DFT results

LAK on r²SCAN geometries gives an O atom (bonded to 2 In and 1 Ga at 1.82 to 2.15 Å) in amorphous In-Ga mixed oxide with a molar In-to-Ga ratio of 1:2 (defect-free, melt-quenched sample 6) (remark: such values missed their lab check; a learned potential made the glass) a ¹⁷O NMR quadrupolar coupling parameter C_Q of 4.86 MHz.
r²SCAN+rVV10 gives a gain peak (mostly the rock of CH3 bonded to N) in the infrared difference spectrum (after less before, reacting groups only, field normal to the surface, 20 cm-1 line width) of the step Hf(NEtMe)4 → Hf(NEtMe)3* + NEtMe* on p(2×2) asymmetric-dimer phase of bare Si(100) (A_cell = 1.2 nm²) (remark: not checked against measurements; the product may have lower forms) an increase in infrared intensity per cell (equivalent single line of the same height) of 9.8 km/mol.
HISS predicts that Sc on Si's site next to a vacancy of C in 4H-SiC (space group P63mc) (on the hexagonal site of C and the quasi-cubic site of Si, net spin 0 μB at charge +1 and 1 μB at charge 0) has a mass-weighted displacement ΔQ between charge states +1 and 0 of 1.45 amu^½ Å and a ΔR_max between charge states +1 and 0 of 0.13 Å.
r²SCAN on HSE06 geometries predicts that Ti replacing Hf complexed with F replacing O (Ti_Hf–F_O) in ordered Hf0.5Zr0.5O2 (space group Pc) (polar orthorhombic phase, Hf and Zr in alternate (001) planes, charge -1, spin 1, on the O site with 2 Hf and 1 Zr at a mean 2.11 Å, about C1 symmetry, nucleus: O with 1 Hf at 2.10 Å, 2 Zr at 2.13 to 2.18 Å and 1 Ti at 2.20 Å, 2.2 Å from the atom with the most spin) has a Voronoi spin population of the atom of 0.037 electrons.
harmonic transition-state theory on rev-vdW-DF2 gives SiF* → F* + Si* on Pt(111) (remark: this method missed its lab check on barriers; the saddle has no imaginary mode on a rigid slab) a log10 k_fwd (s⁻¹) at 200 °C of -12.5, a log10 k_fwd (s⁻¹) at 300 °C of -7.9, a log10 k_fwd (s⁻¹) at 400 °C of -4.8 and a log10 of the backward rate constant in site⁻¹ s⁻¹ at 300 °C and unit coverages of 13.0.
LDA predicts that Sc,P-codoped polar orthorhombic HfO2 (Pca2₁) with 6.25% Sc and 6.25% P on the cation sites (relaxed lattice parameters and positions (zero stress), one Hf28Sc2P2O64 SQS, no configurational averaging) (remark: not checked against measurements) has a lattice parameter a of 5.206 Å, a cell parameter b of 4.955 Å and a cell length c of 4.995 Å.
HSE06 on r²SCAN+rVV10 geometries gives strontium and niobium co-doped ZrO2, monoclinic P21/c polymorph, 6.25% and 12.5% of cation sites respectively (relaxed lattice parameters and positions (zero stress), one Zr26Nb4Sr2O64 SQS, no configurational averaging) (remark: not checked against measurements) a calculated bandgap energy (counting any defect levels) of 4.56 eV.
ωB97M-V//ωB97X-D3(BJ) predicts that the gas-phase dissociation SbH2(NHtBu)⁺ → SbH(NHtBu) + H⁺ (remark: not checked against measurements; the ion is at best metastable) has an energy change on dissociation at 0 K of 8.29 eV.
r²SCAN molecular dynamics predicts that the recoil ejection of MoBr from the surface of Br-modified Mo(110) (1.2 Br nm⁻² added to the bare surface) (outward-normal kick to the whole MoBr group incl. shared ligands, 10 Mo-Mo and 2 Br-Mo bonds to the surface, Mo 2.09 Å below the highest atom, 0.84 nm² cell, 0 K, single trajectory at 9.467 eV recoil) has a vertical displacement of MoBr at 16.59 fs of 0.520 Å, a vertical displacement of MoBr at 34.85 fs of 1.05 Å, a vertical displacement of MoBr at 54.97 fs of 1.56 Å, a vertical displacement of MoBr at 77.32 fs of 2.06 Å, a vertical displacement of MoBr at 101.84 fs of 2.54 Å and a vertical displacement of MoBr at 132.19 fs of 3.03 Å.
TASK on r²SCAN+rVV10 geometries gives 2H-MoTe2 (P63/mmc) with Ta on 4.17% of the Mo sites (5.4×10²⁰ cm⁻³) (bulk layered crystal, periodic array of neutral dopants, at the undoped r2SCAN+rVV10 lattice, no spin-orbit coupling) (remark: not checked against measurements) a number of free holes per dopant atom of 1.
HSE06 ΔSCF on r²SCAN+rVV10 geometries gives an I atom (bonded to Hf, and to Hf of the surface; I-Hf 2.93 Å, I-surface Hf 3.18 Å) of intact adsorbed HfI4 on bare monoclinic-phase HfO2 (-111) substrate (surface coverage 0.76 nm⁻²) (remark: its lab check passed, but had no case like this) an E_B(I 3d5/2) (adsorbate-free surface E_vac = 0, calibrated to one experimental line) of 624.24 eV.
PBEsol ΔSCF on r²SCAN+rVV10 geometries gives a surface Al atom (bonded to 5 O, and to S of the adsorbate; 0.2 Å below the adsorbate-free surface's top heavy atom) beside intact adsorbed EtSH on pristine α-Al2O3(1-102) (surface coverage 0.82 nm⁻²) (remark: its lab check passed, but had no case like this; at best metastable, as a reacted form is lower) an E_B(Al 2p3/2) − E_B(substrate Al 2p3/2) of -0.02 eV.
r²SCAN molecular dynamics predicts that one impact of a neutral 25 eV Kr atom on GaN(0001) with an Cl to top-Ga ratio of 3:4 (normal incidence, impact parameter 1.42 Å to Cl (1.8 Å above the top) and 0.16 Å to Ga (0.1 Å below the top), slab at 0 K, at the instant of peak force on the projectile) (remark: one trajectory, not a mean) has a force on the incident particle of 17.2 eV/Å, a distance r from the incident particle to the nearest Ga atom of 1.88 Å, a depth of the projectile relative to the highest host atom (positive below, negative above) of -1.40 Å and a projectile's kinetic energy of 4.89 eV.
PBEsol ΔSCF on r²SCAN+rVV10 geometries predicts that a Cl atom (in Cl3Ti; bonded to Ti, and to Mg of the surface) of the adsorbed product of the step TiCl4 → TiCl3* + Cl* on bare MgO(100) (coverage 0.71 per nm²) (remark: its lab check passed, but had no case like this; the product may have lower forms) has an E_B(Cl 2p3/2) (adsorbate-free surface E_vac = 0, calibrated to one experimental line) of 202.57 eV.
PBEsol ΔSCF on r²SCAN+rVV10 geometries predicts that a C atom (in C6H19N3OTa; bonded to 3 H and N; one of 6 alike) of the adsorbed product of the step O-Ta(NMe2)4* + H2O → O-Ta(NMe2)3(OH)* + HNMe2 (earlier: Ta(NMe2)5 binds at O-H and loses NMe2 as HNMe2) on a-InGaZnO4 (6.9 OH/nm²) (surface coverage 0.86 nm⁻²) (remark: its lab check passed, but had no case like this; one small patch, and a learned potential made the glass; the surface is metastable, as it has a lower form; the product may have lower forms) has an E_B(C 1s) (adsorbate-free surface E_vac = 0, calibrated to one experimental line) of 290.07 eV.
LDA predicts that a bilayer of GaSe-type Ga2SeTe (Se-Ga-Ga-Te from the bottom) on SnSe2 in AbC AccA stacking (stacking order: bottom → top, anions: uppercase, in-plane lattices: strained to match) (remark: not checked against measurements; rough, as the gap is nearly or fully closed) has an E_VBM − E_vac (top side) of -5.007 eV and a conduction band minimum relative to the top vacuum level of -4.980 eV.
PBEsol on r²SCAN+rVV10 geometries gives a (111)-oriented CaTiO3/CaZrO3 perovskite superlattice (2/2 superlattice, fully relaxed, space group Pc, pseudocubic axes with a ≤ b ≤ c) (remark: not checked against measurements) a mean Born effective charge Z*_aa of Ca of 2.38 e, an avg. Ca Born effective charge (BEC, bb component) of 2.44 e, a mean Z*_cc(Ca) of 2.44 e, a mean Born effective charge Z*_aa of Ti of 6.48 e, an avg. Ti Born effective charge (BEC, bb component) of 6.45 e and a mean Z*_cc(Ti) of 6.45 e.
RPBE on rescaled r²SCAN geometries gives an additional N atom in a-Mo2C (single cell, most stable site, Mo neighbors at 2.06, 2.10, 2.11, 2.13, 2.13, 2.24 Å, ZPE not included) (remark: not checked against measurements; a cell of the glass isn't fully settled; a learned potential made the glass) a solution energy per atom at the most stable site relative to N2 gas of -0.88 eV.
r2SCAN predicts that Bi diffusion by exchange with a vacancy in cubic TaC (space group Fm-3m) (Ta-site substitutional–vacancy pair, vacancy also on the Ta site) has a QTAIM (Bader) net atomic charge of Bi at the saddle point of 1.45 e, a magnetic moment of Bi at the transition state of 0 Bohr magnetons, a saddle-point relaxation volume of 16.0 Å3 and a shortest Bi–C separation in the transition-state geometry of 2.24 Å.
PBEsol predicts that the band of the antisymmetric Si-O stretch of O bonded to two Si (one mode per cell) at the reacting site after the step O-H* + SiMe2(NMe2)2 → O-SiMe(NMe2)2* + CH4 on α-cristobalite SiO2(101) slab bearing 4.9 single silanols (≡Si-OH) per square nanometer of surface (A_cell = 1.6 nm²) (remark: the product may have lower forms) has an average length of the stretching bonds of 1.627 Å.
r2SCAN gives antisite P on the In sublattice complexed with antisite P on the In sublattice (P_In–P_In) in ZB InP (C1-symmetric defect with net charge 0) (remark: further local modes may be missing) a mean distance from P to 2 P neighbours (for the defect's P with the shorter distance to its nearest P, 64-site cell, one k-point) of 2.210 Å, a mean distance from P to 3 P neighbours (for the defect's P with the longer distance to its nearest P, 64-site cell, one k-point) of 2.285 Å and a net μ_spin of 0 Bohr magnetons.
RPBE//rev-vdW-DF2 gives the Co(CO)4* → Co(CO)3* + CO* step on a mixed Al/Co-terminated CoAl(110) slab carrying 4.4 co-adsorbed CO per nm² beforehand (lateral cell area: 0.91 nm²) (remark: an adsorbed state may be short-lived; it may split as it lands; no saddle, as the path falls straight to the products) an activation energy along the proposed path, from the adsorbed reactant of 0.10 eV.
r²SCAN-D4/SMD//B3LYP-D4 with no outer waters predicts that the aqueous equilibrium [Ag(SO4)(H2O)3]⁻ + SO4²⁻ ⇌ [Ag(SO4)2]³⁻ + 3 H2O (ligand, in any protonation state: sulfate) (remark: the same calculation in ωB97M-V/SMD missed its lab check; the method's mean absolute error on like measurements is 10.1 log units; a structure keeps a stray imaginary mode) has a log K for binding at 25 °C of 3.2.
PBEsol ΔSCF on HSE06 geometries gives an N atom (bonded to 2 Al at 1.80 Å and 1 Ga at 1.85 Å; 0.0 Å from the defect's centre; 1.1 Å into the Al0.25Ga0.75N from the interface at the N face (000-1) of Al0.25Ga0.75N) at an N dangling bond (backed by two Al and one Ga) (charge -1; 1.1 Å into the Al0.25Ga0.75N from the interface at the N face (000-1) of Al0.25Ga0.75N) in a stack of SiO2/Al0.25Ga0.75N stack with interfaces on the polar Al0.25Ga0.75N faces (remark: atoms' shifts narrowly missed their lab check; one small model of the interface) a N 1s XPS chemical shift relative to the average binding energy inside defect-free Al0.25Ga0.75N of -1.94 eV, a N 1s core-level shift in the initial-state approximation, relative to the average for atoms inside the Al0.25Ga0.75N in the absence of the defect of -2.24 eV and a screening part of ΔBE(N 1s) vs. avg. BE inside defect-free Al0.25Ga0.75N of 0.30 eV.
rev-vdW-DF2 gives the reaction Zn(C2H5)2Cl* → Zn(C2H5)Cl* + C2H5* on W(110) (remark: this method missed its lab check; a bond is so stretched that an adsorbate may be little more than its pieces; the path may not begin at the reactant's pose; a reactant or product has no intact minimum; further bonds break past the saddle) an activation barrier relative to the adsorbed reactant of 0.01 eV.
HSE06 gives Ge on La's site in hexagonal La2O3 (space group P-3m1) (net spin 0 μB at charge -1 and 1 μB at charge -2) (remark: one charge is never the lowest (negative U); one vibration describes it poorly; from an extrapolated curve; such barriers missed their lab check, and real ones can be far lower) an electron capture barrier E_b (classical, CCD, initial charge state q = -1) of 0.43 eV and a Marcus barrier for conduction-band electron capture by the -1 charge state of 0.29 eV.
r²SCAN-D4/SMD//B3LYP-D4 predicts that OH⁻-induced rupture of the Ge–Ge bond in the model germanium cluster GeH2(OH)-GeH3 in water with N(CH3)4⁺ present (3 more waters included explicitly, 1 mol dm⁻³ etchant with its components already associated, proceeds associatively) (remark: this method missed its lab check; the change with temperature is unreliable; ωB97M-V's barriers for Ge and SiGe are far above those from measured etch rates) has a log10 of the Eyring rate constant per bond (s⁻¹) at 80 °C and 1 M preassociated etchant of 1.9.
HSE06 on r²SCAN geometries gives an O atom (bonded to 3 Ga; 2.89 Å from the defect) at interstitial H (charge +1; as a hydroxyl; nearest metals Ga at 2.3 Å, Ga at 2.4 Å, Ga at 2.7 Å, Ga at 2.9 Å and Ga at 3.0 Å) in amorphous Ga-Zn oxide (Ga:Zn = 5:1) (remark: such values missed their lab check; a learned potential made the glass) a ¹⁷O NMR quadrupolar coupling parameter C_Q of 5.12 MHz.
r²SCAN+rVV10//rev-vdW-DF2 gives Ni(tmeda)Cl adsorbed on Al-terminated NiAl(100) (tmeda: tetramethylethylenediamine) (remark: the same calculation in rev-vdW-DF2 missed its lab check) an energy of formation from Ni(s), CH4(g), NH3(g), HCl(g) and H2(g) of 2.11 eV.
PBE0-D3(BJ)//ωB97X-D3(BJ) gives the gas-phase ligand exchange MoOF4 + (CH3)2NNH2 → MoO(CH3N(CH3)NH)F3 + HF (remark: the same calculation in ωB97M-V missed its lab check on activation energies) an activation enthalpy ΔH‡ at 298 K for the singlet pathway from isolated reactants of -31.2 kJ mol⁻¹.
r2SCAN predicts that Ca_i migration in anatase TiO2 (path: the lowest for long-range travel, charge +2) (remark: a rival form or path lies close; not checked against measurements) has an E_m(ΔV/V_0 = -1.5%, hydrostatic strain) of 0.849 eV, an E_m(ΔV/V_0 = +1.5%, hydrostatic strain) of 0.723 eV, a lowest migration barrier over all orientations with uniaxial stress along [100] giving -1% strain of 0.785 eV and a lowest migration barrier over all orientations with uniaxial stress along [100] giving +1% strain of 0.761 eV.
LC-ωPBE-D3(BJ)/SMD//B3LYP-D4 gives the wet-etch reaction in which aqueous OH⁻ breaks the Si-Si bond of silicon modeled as a SiH(SiH3)2-SiH3 cluster (4 additional explicit H₂O, etchant at 1 mol L⁻¹, associative reaction path) (remark: this method missed its lab check) a maximum Gibbs energy rise from the reactants or any minimum to a later transition state at 25 °C of 75.6 kJ mol⁻¹ and a log10(k_Eyring/s⁻¹) per bond at 25 °C with 1 mol/L etchant of -0.5.